compound & space group & case & theory & remark & result \\
\hline
aqueous-phase transformation of octahedral [Sn(OH)5(H2O)]⁻ (S = 0) into trigonal bipyramidal [Sn(OH)5]⁻ (S = 0) & - & mass-balanced with liquid-phase water & LC-ωPBE-D3(BJ)/SMD//B3LYP-D4 with no outer waters & not checked against measurements & standard Gibbs energy change at 25 °C -6.6 kJ/mol \\
4H-SiC & P63mc, No. 186 & yttrium on the carbon site, 4H crystal, defect of charge +3, Y shifted off the k-type C site as in a vacancy-interstitial complex, carrier-phonon scattering omitted, orientation-averaged & r2SCAN + T-matrix and Boltzmann transport & this method missed its lab check on dopants that give free carriers; the defect's scattering is probably a little low & threshold defect concentration (lowering the lattice thermal conductivity at 300 K by 10%) 1.1e+18 cm⁻³; threshold defect concentration (lowering the lattice thermal conductivity at 300 K by 50%) 2.3e+19 cm⁻³ \\
α-Al2O3(0001), hydroxylated, 15.3 bridging OH groups/nm² & - & reaction O-H* + BCl3 → O-BCl2* + HCl (first ligand exchange), slab model with a 1.37 nm² lateral cell & ωB97M-V//r2SCAN+rVV10 & not checked against measurements; other bonds change too & reaction energy (from the separated reactants to the separated products) -0.79 eV; reaction energy (from the separated reactants to the adsorbed products, before desorption) -1.32 eV; desorption energy of the gaseous product 0.54 eV \\
bare Cu(111) & - & reaction CHO2* + H2O → HCOOH + OH* at a full inhibitor layer of HCOOH (bound by HCOOH → CHO2* + ½ H2; 6.7 per nm²), 1.48 nm² cell & r2SCAN+rVV10 & - & Bader charge of the reacting H atom at the transition state 0.65 e \\
model SiOCH: methylated a-SiO2, 2.8 Si-CH3 nm⁻², 1.4 OH nm⁻² & - & reaction RuCpEt(CO)2 → Ru(C5H5)Et(CO)* + CO (RuCpEt(CO)2 = dicarbonyl(cyclopentadienyl)(ethyl)ruthenium), 1.45 nm² of surface per supercell & r2SCAN+rVV10 & one patch of a glass that a learned potential made; the slab may have a lower form & Bader charge of the reacting O atom at the transition state -1.47 e; Bader charge of the reacting Ru atom at the transition state 0.86 e; Bader charge of the reacting C atom at the transition state 0.94 e \\
single gas-phase pair of neutral C and Tc atoms & - & lowest of the calculated electronic states & scalar-relativistic r2SCAN & - & energy of the next electron configuration found above the lowest (1.3 Å apart) 0.04 eV; energy of the next electron configuration found above the lowest (1.4 Å apart) 0.18 eV \\
gaseous SiMe(SH) & - & name: methyl(sulfanyl)silicon & ωB97M-V//ωB97X-D3(BJ) & - & ground-state spin multiplicity 1 \\
AlMgSi & Pnma, No. 62 & - & DFT (PBEsol) & not checked against measurements & squared Drude plasma energy (along a) 12.5 eV²; squared Drude plasma energy (along b) 49.7 eV²; squared Drude plasma energy (along c) 37.4 eV² \\
clean (110) surface of molybdenum & - & bis(ethylbenzene)molybdenum adsorbed on a full inhibitor layer of 3-hexyne (bound by hexyne → C6H9* + ½ H2; 3.3 per nm²), less one molecule per cell,, 1.54 nm² of surface per supercell & r2SCAN+rVV10 & - & shortest distance from the molecule's H to an inhibitor's H 2.12 Å; height of the precursor's Mo above the undisturbed layer's top heavy atom 2.6 Å; net Bader charge of the adsorbed molecule 0.17 e \\
reaction Rh(acac)3* → Rh(acac)2* + acac* on Rh(111) precovered with 2.5 CH3 per nm² & - & 1.57 nm² cell, acac: acetylacetonate & r2SCAN+rVV10//rev-vdW-DF2 & the same calculation in rev-vdW-DF2 missed its lab check on clean surfaces' barriers; the layer rearranges into a higher form than its reference, and a lower one may exist; the search may have missed a lower arrangement of the layer; DFT didn't follow the whole path; the saddle is mainly another motion than the bond's breaking; the slab's lower magnetic state isn't used & activation barrier from the adsorbed reactant 1.18 eV \\
GaN & - & nitrogen vacancy defect complexed with phosphorus on the nitrogen site, charge 0, spin 1/2, about Cs symmetry, nucleus: P with 4 Ga at 2.21 to 2.26 Å, part of the defect, 3.57 Å from the atom with the most spin & HSE06 hybrid DFT & the isotropic part lacks core polarization & principal ³¹P hyperfine value (smallest in size) -19.3 MHz; principal ³¹P hyperfine value (middle in size) -19.8 MHz; principal ³¹P hyperfine value (largest in size) -24.2 MHz \\
the gas-phase dissociative electron attachment e⁻ + LaHEt2 → LaEt2⁻ (rearranged) + H & - & - & r2SCAN-D4//ωB97X-D3(BJ) & not checked against measurements & thermochemical threshold energy at 0 K 2.37 eV \\
the aqueous cleavage of the Si-Si bond of Si(OH)3-SiH3 (a cluster model of silicon) by H3PO4 & - & 3 further explicit waters, etchant at 1 mol/L, associative path & ωB97M-V/SMD//B3LYP-D4 & this method missed its lab check & gas-phase electronic part of the Gibbs energy barrier at 25 °C -26.8 kJ/mol; continuum solvation part of the Gibbs energy barrier at 25 °C 62.5 kJ/mol; zero-point part of the Gibbs energy barrier at 25 °C 4.7 kJ/mol; thermal enthalpy part of the Gibbs energy barrier at 25 °C -3.8 kJ/mol; entropic (-TΔS) part of the Gibbs energy barrier at 25 °C 61.4 kJ/mol \\
amorphous InGaZnO4 & - & Zn atom (bonded to 4 O; 3.81 Å from the defect) at an O vacancy holding one H (charge -1; as H on metal; the missing O was bonded to 1 In, 1 Ga and 1 Zn; nearest metals In at 1.5 Å, Ga at 1.6 Å, Ga at 2.6 Å, Ga at 3.5 Å and Ga at 3.6 Å) & LAK on r2SCAN geometries & such values missed their lab check; a learned potential made the glass; the structure isn't a minimum in HSE06; metals trap two of the electrons, and in HSE06 such forms are almost never as stable as charge +1 & quadrupole coupling C_Q of ⁶⁷Zn -28.0 MHz \\
CoH(PF3)2* → CoH(PF3)* + PF3* on Co/Si-terminated CoSi(100) & - & - & harmonic transition-state theory on r2SCAN+rVV10//rev-vdW-DF2 & the same calculation in rev-vdW-DF2 missed its lab check on barriers; the slab's lower magnetic state isn't used & log10 of the forward rate constant in s⁻¹ (200 °C) 2.7; log10 of the forward rate constant in s⁻¹ (300 °C) 4.4; log10 of the forward rate constant in s⁻¹ (400 °C) 5.7; log10 of the backward rate constant in s⁻¹ (300 °C, per site at unit coverages) 1.8 \\
interstitial H2 in amorphous In-Zn-O (In:Zn = 1:5) & - & averaged over sites bordering voids & r2SCAN meta-GGA & a learned potential made the glass; not checked against measurements & lowest single-hop barrier (charge 0, from H2 to one H on metal and a hydroxyl) 0.48 eV; lowest single-hop barrier (charge 0, H2 moves to another place) 0.71 eV \\
P42/nmc tetragonal Hf0.5Zr0.5O2 containing 6.25% titanium on the metal sites & - & 0% biaxial strain relative to the polar phase's (111) plane, lowest-energy orientation for this phase, one Hf15Zr15Ti2O64 SQS cell & r2SCAN+rVV10 & - & mean Bader charge of Ti 2.34 e; mean Bader charge of Hf 2.73 e; mean Bader charge of Zr 2.70 e; mean Bader charge of O -1.35 e \\
oxygen-doped penta-PdS2 monolayer, oxygen on the sulfur site, free-standing & - & - & HSE06 hybrid DFT & such sites, shapes and spins missed their lab check & net spin moment (charge +1) 1 μB; distance from the O atom to its nearest neighbour, S (charge +1) 1.57 Å; Bader charge of the O atom (charge +1) -1.15 e; net spin moment (charge 0) 0.0 μB; distance from the O atom to its nearest neighbour, S (charge 0) 1.65 Å; Bader charge of the O atom (charge 0) -1.11 e \\
Si2=N• dangling bond near the Si3N4/polar GaN interfaces & - & 3.3 Å into the amorphous Si3N4 from interface 1, the Ga face, (0001), of GaN against Si3N4, total charge +1, reaction: N-H + H on an anion → bare N + H2 & r2SCAN meta-GGA & one path at one site in one model; not checked against measurements & energy of the initial state relative to the neutral dangling bond alone, H2 in the gas and a hole at the valence edge of GaN -3.70 eV \\
perovskite SrTiO3 & - & (111) film clamped to the lattice of LaNiO3, space group C2/m, pseudocubic axes a ≤ b ≤ c, single domain at 0 K and fixed strain & DFT-LDA & the same calculation in r2SCAN+rVV10 missed its lab check; functionals disagree over twofold along one direction; omits the quantum motion that keeps real SrTiO3 non-polar & mean static permittivity 169; static permittivity normal to the film 203; static permittivity along a 164; static permittivity along b 171; static permittivity along c 171 \\
β-Si3N4 & P63/m & interstitial Ti & DD-RSH-CAM & a lower state may be missing; this method missed its lab check on levels & zero phonon line (hole capture at charge +1) 3.71 eV; relaxation energy (hole capture at charge +1) 0.53 eV; mean phonon energy (hole capture at charge +1) 95 meV; lower bound on the Huang Rhys factor (hole capture at charge +1) 5.6; classical barrier to nonradiative capture (hole capture at charge +1) 4.73 eV; emission peak if radiative (hole capture at charge +1) 3.18 eV \\
In-Ga-O in the amorphous phase (In:Ga at. ratio 3:1) & - & O atom (bonded to 3 In and 1 Ga; 3.06 Å from the defect) at an O vacancy (charge 0; the missing O was bonded to 3 In; nearest metals In at 1.8 Å, In at 2.2 Å, In at 2.3 Å, In at 2.8 Å and Ga at 3.8 Å) & r2SCAN meta-GGA & such values missed their lab check; a learned potential made the glass & quadrupole coupling C_Q of ¹⁷O -2.94 MHz; field-gradient asymmetry η 0.61 \\
GaAs & - & calcium on the gallium site, -1 charge state, 1 × 10²⁰ defects per cm³, excluding phonon scattering by free carriers & HSE06 (partly with r2SCAN force constants) + T-matrix and Boltzmann transport & the same calculation in r2SCAN missed its lab check on dopants that give free carriers; from a small supercell, whose images affect the defect strongly & mean phonon-defect scattering rate from the mass change alone (0.5 THz) 0.0019 ns⁻¹; mean phonon-defect scattering rate from the mass change alone (1 THz) 0.034 ns⁻¹; mean phonon-defect scattering rate from the mass change alone (1.5 THz) 0.23 ns⁻¹; mean phonon-defect scattering rate from the mass change alone (2 THz) 1.5 ns⁻¹; mean phonon-defect scattering rate from the mass change alone (3 THz) 11 ns⁻¹; mean phonon-defect scattering rate from the mass change alone (4 THz) 1.8 ns⁻¹ \\
La replacing Ti in the TiN(001)/m-ZrO2(010)/TiN(001) stack with 5.5 additional O per square nanometre & - & at interface 1, in the electrode monolayer next to the oxide, with 5 N–defect and 1 O–defect bonds, 9.2×10¹³ cm⁻² & HSE06 hybrid DFT & one site in one model; a hybrid's energy for a metal is a doubtful reference; not checked against measurements & formation energy at the electrode's Fermi level (against double hcp La and hcp Ti) 0.92 eV \\